Computed values

HISS run on 4H-SiC (space group No. 186), pair made of a Si-on-C antisite and a C monovacancy (SiC–VC), hexagonal and quasi-cubic C sites, net spin 1 μB at charge +1 and 0 μB at charge 0, metastable configuration at charge +1 (remark: such barriers missed their lab check, and real ones can be far lower) finished: classical capture barrier from the configuration-coordinate curves (electron capture at charge +1) = 1.51 eV, Marcus capture barrier (electron capture at charge +1) = 0.77 eV, Marcus capture barrier (hole capture at charge 0) = 0.31 eV
r²SCAN run on ordered Hf₀.₅Zr₀.₅O₂ (space group No. 7), N at an interstitial site (Nᵢ), spin-polarized, total moment 1 μB at charge state -2 and 0 μB at charge state -3 (remark: one charge is never the lowest (negative U); the same atoms are lower as another defect; such barriers missed their lab check, and real ones can be far lower) finished: classical capture barrier from the configuration-coordinate curves (electron capture at charge -2) = 0.13 eV, Marcus capture barrier (electron capture at charge -2) = 0.16 eV
rev-vdW-DF2 run on hydroxylated m-HfO₂(1̄11) with 2.3 terminal and 2.3 bridging OH groups per nm², band of the O-H stretch of OH bonded to Hf (one mode per cell) at the reacting site before the step O-H* + InMe3 → O-InMe2* + CH4, computational cell 1.3 nm² in area (remark: not checked against measurements) finished: infrared intensity (per cell, field normal to the surface) = 12 km/mol
PBE0-D3(BJ)/SMD//B3LYP-D4 run on the aqueous cleavage of the Si-O bond of Si(OH)F2-OSiH3 (a cluster model of SiO2) by HF, 1 further explicit water, etchant at 1 mol/L, associative path (remark: this method missed its lab check; the change with temperature is unreliable) finished: log10 of the Eyring rate per bond in s⁻¹ (80 °C, 1 mol/L of etchant) = 3.7
r²SCAN run on α-quartz SiO₂(0001) with 9.7 geminal silanols/nm² and 5.6 added HCl/nm², one impact of a neutral 25 eV Ar atom, incident along the normal, on a line that passes 1.41 Å from Cl 2.6 Å above the top and 1.92 Å from H 2.7 Å above the top, slab at 0 K (remark: not checked against measurements; a longer run might end differently; one trajectory, not a mean; too near zero to tell its sign) finished: lasting energy change (of the relaxed slab and whatever left it, at rest, over the untouched slab and the free projectile) = 0.46 eV
PBEsol on r2SCAN geometries run on AuAl2 (space group Fm-3m), Ir on Al's site, rich limits set by the pure elements or spontaneous vacancies, ignoring other compounds (remark: not checked against measurements) finished: solution energy (Au-rich, Ir from bulk Ir) = 1.03 eV, solution energy (Al-rich, Ir from bulk Ir) = 1.70 eV
RPBE//rev-vdW-DF2 run on elementary step HCOOH* → CHOH* + O* on the Ru(0001) surface precovered by 1.9 chd nm⁻², 1.59 nm² cell, chd: 1,3-cyclohexadiene (remark: any barrier to entering the layer is left out) finished: energy of the transition state relative to the gas-phase reactant = 1.01 eV
r2SCAN+rVV10//rev-vdW-DF2 run on dissociation of adsorbed HCl into adsorbed Cl and H on the Al-terminated Al₃Ta(110) surface precovered with 9.3 C per nm², slab area 1.4 × 10⁻¹⁴ cm² per cell (remark: the same calculation in rev-vdW-DF2 missed its lab check on clean surfaces' barriers; the surface itself rearranges; an adsorbed state may be short-lived; the layer has a lower arrangement that the search missed; the barrier may be far too high, as the path may not begin at the reactant's lowest pose; the layer rearranges into a higher form than its reference, and a lower one may exist; the search may have missed a lower arrangement of the layer; may include a further rebuilding of the surface) finished: activation barrier from the adsorbed reactant = 0.33 eV